Calculated properties

| Compound | Symmetry | Case | Functional | Remark | Result |
|---|---|---|---|---|---|
| bare wurtzite ZnO(10-10) | - | band of the Mo-O stretch of O bonded to Mo and Zn (one mode per cell) at the reacting site after the step MoO2Cl2 → MoO2Cl* + Cl*, 1.3 nm² cell | PBEsol | the product may have lower forms | average bond length for the stretching mode 1.752 Å |
| cubic Y$_{2}$O$_{3}$ | - | Bi$_\text{Y}$, Y site, CN = 6 (O), d$_{avg}$ = 2.28 Å, M = 1 μB (q = -1), 0 μB (q = -2), metastable at q = -1 | HSE06 | one charge is never the lowest (negative U); the host also self-traps holes; such values missed their lab check | photoluminescence linewidth at 0 K for recombination of a valence-band hole with the defect in charge state -2 0.44 eV |
| TiN(111)/o-Hf$_{0.5}$Zr$_{0.5}$O$_{2}$/TiN(111) capacitor | - | added O atom (bonded to 3 Ti at 2.20 to 2.27 Å and 2 Zr at 2.23 to 2.34 Å; 1.4 Å outside the electrode's outer plane that the polarization points towards) at interstitial O (1.4 Å outside the electrode's outer plane that the polarization points towards) in a stack | r2SCAN ΔSCF | atoms' shifts narrowly missed their lab check; one small model of the interface; the stack's own moments are left out; the shift's zero is unsure by a few tenths of an eV | O 1s core-level binding-energy shift relative to the mean line 3 to 5.5 Å from the metal in the defect-free orthorhombic Hf$_{0.5}$Zr$_{0.5}$O$_{2}$ -0.18 eV |
| bimolecular oxidative-addition reaction between RhCl(CO)(g) and PH$_{3}$(g) producing RhH(PH$_{2}$)Cl(CO)(g) | - | - | transition-state theory with Eckart tunneling on PBE0-D3(BJ)//ωB97X-D3(BJ) | the same calculation in ωB97M-V missed its lab check on rates; in ωB97M-V at 300 °C it's limited by collisions, so only an upper bound; needs a change of spin, so may be far slower; another path, which needs no crossing of spins, may set the rate; overstated, as the saddle lies below the reactants; may be far slower at low pressure | decadic logarithm of the infinite-pressure rate coefficient in cm³ s⁻¹ molecule⁻¹ for the singlet route at 100 °C -9.4; decadic logarithm of the infinite-pressure rate coefficient in cm³ s⁻¹ molecule⁻¹ for the singlet route at 200 °C -9.3; decadic logarithm of the infinite-pressure rate coefficient in cm³ s⁻¹ molecule⁻¹ for the singlet route at 300 °C -9.3; decadic logarithm of the infinite-pressure rate coefficient in cm³ s⁻¹ molecule⁻¹ for the singlet route at 400 °C -9.3 |
| thermal ALD of Al3Sc on Al/Sc-terminated Al3Sc(111) from Sc(MeCp)3, then Al(CH3CH(CH2)CH3)3 | - | doses: 10 Pa for 2 s then 100 Pa for 10 s, with 5 s purges | a mean-field microkinetic model on r2SCAN+rVV10//rev-vdW-DF2 (worse than guessing on published processes) | this model missed its lab check; growth from the precursor alone may be false; the precursor already loosens a ligand as it lands; the model has no sink for the precursor's carbon, so any that stays limits growth; the cycles deposit an excess of the co-reactant's metal, with solid C favoured; the co-reactant alone keeps depositing its own metal | net Al deposition per ALD cycle at 300 °C 18 atoms/nm² |
| 2H-AlN | - | S$_\text{N}$-Vac$_\text{N}$ complex, charge +1, spin 1/2, about C1 symmetry, nucleus: Al with 3 N at 1.87 to 1.91 Å, 3.11 Å from the atom with the most spin | r2SCAN on HSE06 geometries | the isotropic part lacks core polarization | a$_{iso}$(²⁷Al) 196 MHz; b(²⁷Al) = (A$_{∥}$ − A$_{iso}$)/2 13.2 MHz |
| Ge replacing Si near the interface of an amorphous SiO$_{2}$ layer on amorphous InGaZnO$_{4}$ | - | 5.7 Å into the amorphous SiO2 from interface 2, at a site bonded to 4 O, Fermi level at the VBM of amorphous InGaZnO4, against Ge and Si | HSE06 | one site in one model; not checked against measurements | formation energy (q = 0) 3.86 eV |
| C | Fd-3m | Mg on C's site next to O on C's site, in its lowest form at each charge | r2SCAN | the spin is unsure | minimum principal component of the elastic dipole tensor for q = 0 (positive = expansive) 24.5 eV; intermediate eigenvalue of the elastic dipole tensor in charge state 0 (positive for lattice expansion) 33.3 eV; largest eigenvalue of the defect force-dipole tensor at charge 0 (positive when the defect expands the lattice) 45.5 eV |
| amorphous In-Ga-Zn oxide (In:Ga:Zn = 2:1:3) | - | O atom (bonded to 2 In and 2 Zn; to 3 In and 1 Zn without the defect; 2.03 Å from the defect) at an O vacancy (charge +2; the missing O was bonded to 1 In and 3 Zn; nearest metals Zn at 1.9 Å, Zn at 2.1 Å, In at 2.5 Å, Zn at 2.6 Å and Zn at 3.1 Å) | LAK on r2SCAN geometries | such values missed their lab check; a learned potential made the glass; the sign means little, as η is near 1 | C_Q(¹⁷O) -1.97 MHz |
| Si on Ga's site with added H near the interface of Al2O3 on GaN(0001) | - | depth 0.9 Å in the GaN, Ga-polar (0001) face against Al$_{2}$O$_{3}$, interface 1 | HSE06 | one site in one model; the passivant doesn't stay bonded at the defect; this method missed its lab check | energy of the +2/0 transition level relative to the valence-band edge of GaN 2.66 eV |
| cubic BN | - | O$_\text{N}$-S$_\text{N}$ complex, charge +1, spin 1/2, about Cs symmetry, nucleus: N with 4 B at 1.53 to 1.58 Å, 4.0 Å from the atom with the most spin | PBEsol on HSE06 geometries | this charge is never the stable one | ¹⁴N isotropic hyperfine coupling constant 13.3 MHz; ¹⁴N dipolar HFCC A$_{dip}$ (A∥ = A$_{iso}$ + 2A_dip) 0.47 MHz; integrated spin magnetization in the atom's Voronoi volume 0.012 electrons |
| amorphous In-Ga-Zn oxide (In:Ga:Zn = 1:3:6) | - | O atom (bonded to 1 Ga and 2 Zn; 3.77 Å from the defect) at an O vacancy holding one H (charge +1; as H on metal; the missing O was bonded to 4 Zn; nearest metals Zn at 2.0 Å, Zn at 2.0 Å, Zn at 2.9 Å, Zn at 2.9 Å and Zn at 3.3 Å) | r2SCAN | not checked against measurements; a learned potential made the glass; without the cell's charged background, about 0.2 eV higher per unit of positive charge; with the core hole its sign may differ | O 1s binding energy shift without final-state effects, relative to the O average in the defect-free film -0.15 eV; defect-induced initial-state shift in the O 1s binding energy of the same atom 0.11 eV |
| hydrogenated amorphous silicon carbonitride (SiCN:H) with 21% H (modelled as Si46N32C26H28) | - | reaction Si-H + HCl → Si-Cl + H2 of one molecule with one Si-H bond, at one 1.49 Å bond picked for a low transition state and for a low product, with the attacked Si bonded to 1 H, 2 N and 1 C, and the leaving H to 1 Si | transition-state theory on r2SCAN+rVV10 | not checked against measurements; the glass is a bond-switching model; no tunnelling or back reaction | log10 prefactor (s⁻¹, incl. ZPE term, 25 °C) 13.1; log10 prefactor (s⁻¹, incl. ZPE term, 400 °C) 13.0; log10 prefactor (s⁻¹, incl. ZPE term, 900 °C) 12.9 |
| the aqueous cleavage of the Al-O bond of Al(OH)2(H2O)-OSi(OH)3 (a cluster model of a silicate of Al) by acid hydrolysis with H3O⁺ | - | 3 further explicit waters, etchant at 1 mol/L, hydrolysis | ωB97M-V/SMD//B3LYP-D4 | this method missed its lab check; includes the metal's uptake of water; the metal may hold too few waters; forms with a further bridge, which can be much lower, were left out | electronic energy of the reactant complex relative to the isolated reactants -106.3 kJ/mol; ΔE$_{elec}$ of the product complex vs. separated reactants -84.3 kJ/mol |
| baddeleyite-type HfO$_{2}$ | - | C$_\text{O}$-La$_\text{Hf}$ complex, O site, CN = 4 (Hf), d$_{avg}$ = 2.20 Å, M = 0 μB (q = -1), 1 μB (q = -2), metastable at q = -2 | r2SCAN | a lower electronic state was found; the host also self-traps holes; such values missed their lab check | photoluminescence linewidth at 0 K for recombination of a valence-band hole with the defect in charge state -2 0.42 eV |
| clean W(100) | - | one impact of a neutral 25 eV He atom, incident at 90° to the surface plane, undeflected path 1.21 Å from one W and 1.58 Å from a second, both in the topmost layer, target temperature 0 K, depth increasing inward from the highest host atom | r2SCAN molecular dynamics | one trajectory, not a mean | potential energy change ΔV at 12.8 fs along the trajectory 9.72 eV; potential energy change ΔV at 15.2 fs along the trajectory 9.45 eV; potential energy change ΔV at 54.7 fs along the trajectory 10.28 eV; potential energy change ΔV at 69.3 fs along the trajectory 21.23 eV; potential energy change ΔV at 106.1 fs along the trajectory 13.68 eV; potential energy change ΔV at 210.7 fs along the trajectory 14.36 eV |